Simulation summary

crystal  space group  case  theory  remark  E_f [eV]
Pd₅Pt₄Ge₄  P1̄, #2  neutral vacancy on the Pt sublattice, 26-atom cell, from the pure elements  PBEsol  -  0.8
PtAg5  P4/mmm  neutral Pt vacancy, 24-atom cell, Pt-rich  PBEsol  -  0.9
TaSr₃NaO₆  R3̄c, #167  neutral vacancy on the Sr sublattice, 44-atom cell, from the pure elements  PBEsol  -  8.6
Pt₄Ti₄Ge₃Si  R3m, #160  neutral vacancy on the Pt sublattice (site 3 of 4), 36-atom cell, from the pure elements  SG4  doubtful: it includes the strain energy of another functional's geometry  3.6
NbTaAs₂  Imm2, #44  neutral vacancy on the Nb sublattice, under -2.4% of biaxial strain in the (001) plane ({001} on the underlying tetragonal axes), 36-atom cell, from the pure elements  MACE-MPA-0 (machine-learned potential)  -  1.6
Sn₂MnZr₆  P6̄2m, #189  neutral vacancy on the Zr sublattice (14-fold site), 27-atom cell, from the pure elements  PBEsol  -  3.1
Y2CoNiB2N2  P-4m2  neutral Y vacancy, 32-atom cell, from the pure elements  MS0  doubtful: it includes the strain energy of another functional's geometry  4.5
Ni₃ScB₂  Imma, #74  neutral Ni antisite on the Sc site, 36-atom cell, from the pure elements  PBEsol  -  1.7
Ga₂In₃Ba₃  P6₃/mmc, #194  neutral vacancy on the Ba sublattice (18-fold site), 32-atom cell, from the pure elements  MS1  doubtful: it includes the strain energy of another functional's geometry  1.7
Al₄Ga₂AsSb₅  P3m1, #156  neutral vacancy on the Al sublattice (site 2 of 4), 36-atom cell, from the pure elements  PET-OMat-S (machine-learned potential)  -  2.1
CuPt₆Cr  Fm3̄m, #225  neutral Cr antisite on the Cu site, 32-atom cell, from the pure elements  AM05  doubtful: it includes the strain energy of another functional's geometry  -0.8
ZrPd14In  P4/mmm  neutral Pd vacancy (site 2 of 5), 32-atom cell, from the pure elements  TM  doubtful: it includes the strain energy of another functional's geometry  1.6
Al₆InSb₇  R3m, #160  neutral vacancy on the Sb sublattice (site 1 of 7), 42-atom cell, from the pure elements  PBEsol  -  3.3
ZnO  Pbca, #61  neutral Zn self-interstitial, 32-atom cell, Zn-rich  HSE06  doubtful: it includes the strain energy of another functional's geometry  3.5
Cd3Se2Te  I-4m2  neutral Se interstitial, 30-atom cell, from the pure elements  PBEsol  -  1.1
Mo₂Ta₂S₃Se₅  P3m1, #156  neutral S antisite on the Se site (site 1 of 5), 48-atom cell, from the pure elements  LDA  doubtful: it includes the strain energy of another functional's geometry  -0.4